Computed values

r2SCAN+rVV10 shifted to the HSE06 gap predicts that Cs2Zr7CI18 (R-3) has a n(0) of 3.07, an electronic dielectric constant of 9.45, a 589 nm refractive index of 2.76, a long-wavelength Δn of 0.021, a birefringence at a wavelength of 589 nm of 0.043 and a direct absorption onset at α = 1 μm⁻¹ of 0.42 eV.
r2SCAN+rVV10 shifted to the HSE06 gap gives CsPuSn2Br8 (P-1) a n(0) of 1.91, an electronic dielectric constant of 3.64, a 589 nm refractive index of 1.96, a long-wavelength Δn of 0.103, a birefringence at a wavelength of 589 nm of 0.119 and an Abbe coefficient of 24.
r2SCAN+rVV10 shifted to the HSE06 gap predicts that UIBr2 (Cmcm) has a n(0) of 2.23, an electronic dielectric constant of 4.99, a 589 nm refractive index of 2.44, a long-wavelength Δn of 0.258, a birefringence at a wavelength of 589 nm of 0.581 and a direct absorption onset at α = 1 μm⁻¹ of 1.71 eV.
r2SCAN shifted to the HSE06 gap gives MgInIO6 (P-31c) a n(0) of 1.87, an electronic dielectric constant of 3.49, a 589 nm refractive index of 1.90, a long-wavelength Δn of 0.056, a birefringence at a wavelength of 589 nm of 0.053 and an Abbe coefficient of 39.
r2SCAN shifted to the HSE06 gap predicts that CaAg2(SeO3)2 (C2/m) has a n(0) of 2.01, an electronic dielectric constant of 4.03, a 589 nm refractive index of 2.06, a long-wavelength Δn of 0.200, a birefringence at a wavelength of 589 nm of 0.218 and an Abbe coefficient of 25.
r2SCAN shifted to the HSE06 gap predicts that NaLi3Nb4O12 (Im-3) has a n(0) of 2.29, an electronic dielectric constant of 5.22, a 589 nm refractive index of 2.39, an Abbe coefficient of 16, a direct absorption onset at α = 1 μm⁻¹ of 3.91 eV and a calculated energy difference ΔE (absorption onset minus band gap) of 0.10 eV.
r2SCAN+U shifted to the HSE06 gap predicts that CaNi2(AsO4)2 (R-3) has a n(0) of 1.87, an electronic dielectric constant of 3.51, a 589 nm refractive index of 1.90, a long-wavelength Δn of 0.012, a birefringence at a wavelength of 589 nm of 0.014 and an Abbe coefficient of 40.
r2SCAN+U shifted to the HSE06 gap predicts that MnRhPuO6 (C2/c) has a n(0) of 3.25, an electronic dielectric constant of 10.6, a 589 nm refractive index of 3.19, a long-wavelength Δn of 0.373, a birefringence at a wavelength of 589 nm of 1.090 and a direct absorption onset at α = 1 μm⁻¹ of 1.33 eV.
r2SCAN+U shifted to the HSE06 gap predicts that K4CuNi3F12 (Im-3m) has a n(0) of 1.48, an electronic dielectric constant of 2.20, a 589 nm refractive index of 1.49, an Abbe coefficient of 76, a direct absorption onset at α = 1 μm⁻¹ of 4.25 eV and a calculated energy difference ΔE (absorption onset minus band gap) of 0.10 eV.
r2SCAN+rVV10 shifted to the HSE06 gap predicts that RbAg3TiSe4 (P-43m) has a n(0) of 2.32, an electronic dielectric constant of 5.40, a 589 nm refractive index of 2.52, a direct absorption onset at α = 1 μm⁻¹ of 2.86 eV, a calculated energy difference ΔE (absorption onset minus band gap) of 0.72 eV and a direct absorption onset at α = 10 μm⁻¹ of 3.05 eV.
r2SCAN shifted to the HSE06 gap gives Bi3InO7 (C222_1) a n(0) of 4.80, an electronic dielectric constant of 23.1, a 589 nm refractive index of 2.13, a long-wavelength Δn of 4.019, a birefringence at a wavelength of 589 nm of 1.088 and a direct absorption onset at α = 1 μm⁻¹ of 0.51 eV.
r2SCAN+U shifted to the HSE06 gap predicts that Rb3NiO3 (C2/m) has a n(0) of 1.81, an electronic dielectric constant of 3.28, a 589 nm refractive index of 1.89, a long-wavelength Δn of 0.143, a birefringence at a wavelength of 589 nm of 0.193 and an Abbe coefficient of 12.
r2SCAN+rVV10 shifted to the HSE06 gap gives Bi2ZnTiO6 (Cm) a n(0) of 2.21, an electronic dielectric constant of 4.89, a 589 nm refractive index of 2.28, a long-wavelength Δn of 0.045, a birefringence at a wavelength of 589 nm of 0.057 and an Abbe coefficient of 26.
r2SCAN shifted to the HSE06 gap predicts that Cd2PtPuO6 (C2/m) has a n(0) of 2.67, an electronic dielectric constant of 7.12, a 589 nm refractive index of 2.40, a long-wavelength Δn of 0.374, a birefringence at a wavelength of 589 nm of 0.586 and a direct absorption onset at α = 1 μm⁻¹ of 1.66 eV.
r2SCAN shifted to the HSE06 gap gives FrLa(CO3)2 (C2/c) a n(0) of 1.68, an electronic dielectric constant of 2.82, a 589 nm refractive index of 1.70, a long-wavelength Δn of 0.093, a birefringence at a wavelength of 589 nm of 0.097 and an Abbe coefficient of 55.
r2SCAN+rVV10 shifted to the HSE06 gap predicts that CsEuTaS4 (P21/m) has a n(0) of 2.17, an electronic dielectric constant of 4.69, a 589 nm refractive index of 2.41, a long-wavelength Δn of 0.144, a birefringence at a wavelength of 589 nm of 0.320 and a direct absorption onset at α = 1 μm⁻¹ of 2.19 eV.